At the transition-state theory on r²SCAN+rVV10 level, the reaction HfCl4 → HfCl3* + Cl* at a full inhibitor layer of 1,2,4-triazole (bound by triazole + OH* → C2H2N3* + H2O; 4.2 per nm²) on a-HfO2 with a surface OH coverage of 6.7 per nm² (10 Pa gas pressure, 1.19 nm² cell) (remark: not checked against measurements; one patch of a glass that a learned potential made; with estimated vibrations) shows a log10 of the prefactor of the reaction from the adsorbed state in s⁻¹ (250 °C) of 12.7 and a log10 of the rate constant of the reaction from the adsorbed state in s⁻¹ (250 °C) of -9.0.